Computed values

1. MgHg2S3 (space group Cm), Cm order: DFT (PBEsol) hole conductivity effective mass (directional harmonic mean) 0.181 mₑ, highest phonon frequency at q = 0 for the cell used in the calculation 338.5 1/cm, optical transition energy (median) 4.098 eV, energy relative to the Cc ordering 1.096 meV per atom
2. copper cadmium gallium sulfide CuCd$_{2}$GaS$_{4}$ (space group I-42m), uniaxially strained by -1% along [001]: DFT (r2SCAN) hole conductivity effective mass (directional harmonic mean) 0.696 mₑ, E$_{strain}$ 0.301 meV per atom, uniaxial stress (tension positive) -0.434 GPa
3. Sr4MgO5 (space group I4/mmm): OFR2 hole conductivity effective mass (directional harmonic mean) 1.026 mₑ
4. cadmium zinc oxide CdZn$_{4}$O$_{5}$ (space group Immm): DFT (r2SCAN) (remark: doubtful) hole conductivity effective mass (directional harmonic mean) 1.045 mₑ
5. cinnabar-type HgSe, under +1.2% shear between [11-20] and [1-100]: optB88-vdW hole conductivity effective mass (directional harmonic mean) 2.772 mₑ [experiment: unstrained HgSe (zinc blende, F-43m): hole mass 0.78 m_e]
6. zirconium titanium tin sulfide ZrTi$_{2}$SnS$_{8}$ (space group P3m1): DFT-LDA hole conductivity effective mass (directional harmonic mean) 0.881 mₑ
7. tin bismuth niobium oxide Sn$_{2}$BiNbO$_{6}$ (space group R3): optB88-vdW hole conductivity effective mass (directional harmonic mean) 0.615 mₑ
8. C$_{2}$N$_{2}$S$_{3}$ (space group Pnma), using the C$_{2}$N$_{2}$Se$_{3}$ cell parameters: MS-PBEl (remark: doubtful) hole conductivity effective mass (directional harmonic mean) 2.508 mₑ
9. delafossite CuO$_{2}$Sc (space group R-3m), +4.5% equibiaxial strain in (0001): DFT (PBEsol) (remark: doubtful) hole conductivity effective mass (directional harmonic mean) 0.972 mₑ
10. lithium radium titanium selenide Li$_{2}$RaTiSe$_{4}$ (space group I-42m): MS0 hole conductivity effective mass (directional harmonic mean) 0.825 mₑ
11. Al$_{4}$As$_{4}$GaSb (space group Imm2): r2SCAN+D3(BJ) hole conductivity effective mass (directional harmonic mean) 0.307 mₑ
12. ILiO$_{2}$ (space group P4$_{2}$/ncm): r2SCAN+D3(BJ) (remark: doubtful) hole conductivity effective mass (directional harmonic mean) 0.654 mₑ